According to DFT (PBEsol), hexagonal MnCoGe (space group P-62m) has a bulk modulus of 172 GPa.
At the DFT (PBEsol) level, monoclinic LuBiO4 (space group P2_1/c) shows a bulk modulus of 122 GPa.
According to DFT (PBEsol), trigonal Pb2SnSTe2 (space group P-3m1) has a bulk modulus of 50 GPa.
At the SevenNet-l3i5 (machine-learned potential) level, LiCu3 (space group R-3m) shows a bulk modulus of 104 GPa.
At the SevenNet-0 (machine-learned potential) level, Pt2Ag3 (space group P42/m) shows a bulk modulus of 126 GPa.
According to DFT (PBEsol), HfCrFeAl (space group F-43m) has a bulk modulus of 166 GPa.
At the PET-OMAD-S (machine-learned potential) level, monoclinic HfTi3W4As8 (space group Cm) shows a bulk modulus of 147 GPa.
At the SevenNet-l3i5 (machine-learned potential) level, RuCoAg2 (space group P-3m1) shows a bulk modulus of 148 GPa.
At the MACE-MPA-0+D3(BJ) (machine-learned potential) level, triclinic SnGe2SiTe5S3 (space group P1) shows a bulk modulus of 28 GPa.
At the DFT (PBEsol) level, orthorhombic CoNiSi (space group Pnma) shows a bulk modulus of 237 GPa.
At the DFT (PBEsol) level, cubic KHgTlTe (space group F-43m) shows a bulk modulus of 23 GPa.
At the DFT (r2SCAN) level, Mg2STe (space group P3m1) shows a bulk modulus of 46 GPa.
At the DFT (PBEsol) level, orthorhombic LaYPd2In4 (space group Amm2) shows a bulk modulus of 88 GPa.
According to SevenNet-l3i5+D3(BJ) (machine-learned potential), In3Ga2As3PSb (space group Cm) has a bulk modulus of 55 GPa.
At the DFT (PBEsol) level, monoclinic Y8IrZn2 (space group C2/m) shows a bulk modulus of 57 GPa.
According to DFT (PBEsol), tetragonal MgYPd5AsP (space group P4mm) has a bulk modulus of 143 GPa.
According to rVV10, trigonal Pt5S4Se6 (space group P3m1) has a bulk modulus of 53 GPa.
At the DFT (PBEsol) level, orthorhombic Fe4Co3PtNi2 (space group Amm2) shows a bulk modulus of 205 GPa.
According to MACE-MPA-0 (machine-learned potential), monoclinic BaAu4As2 (space group C2/m) has a bulk modulus of 42 GPa.
At the DFT (r2SCAN) level, rhombohedral Rb5CuBi2 (space group R-3m) shows a bulk modulus of 14 GPa.
According to DFT (PBEsol), La3SeO3 (space group R-3) has a bulk modulus of 85 GPa.
At the DFT (r2SCAN) level, La8CuSn2 (space group P-1) shows a bulk modulus of 35 GPa.
At the MACE-MPA-0 (machine-learned potential) level, orthorhombic TiV2C2 (space group Immm) shows a bulk modulus of 197 GPa.
According to PET-OMat-S (machine-learned potential), orthorhombic Zr4Ti2BSb2 (space group Amm2) has a bulk modulus of 117 GPa.
At the DFT (PBEsol) level, TiMnIrSn (space group F-43m) shows a bulk modulus of 221 GPa.
According to MACE-MPA-0 (machine-learned potential), orthorhombic Au3In5Sn (space group Imm2) has a bulk modulus of 55 GPa.
According to PET-OMat-S (machine-learned potential), cubic Sc4P3N (space group Pm-3m) has a bulk modulus of 111 GPa.
According to DFT (PBEsol), Ta2Nb4MoC7 (space group R-3m) has a bulk modulus of 332 GPa.
According to SevenNet-l3i5+D3(BJ) (machine-learned potential), orthorhombic RbKPtTe2 (space group Imm2) has a bulk modulus of 28 GPa.
According to hybrid DFT (HSE06), trigonal Ag2Cu3Al2 (space group P3m1) has a bulk modulus of 104 GPa.
According to SevenNet-0 (machine-learned potential), monoclinic Ag4Hg2Sn2SOTe6 (space group Cm) has a bulk modulus of 19 GPa.
At the DFT (r2SCAN) level, Ba2H2Br3Cl (space group Pm) shows a bulk modulus of 28 GPa.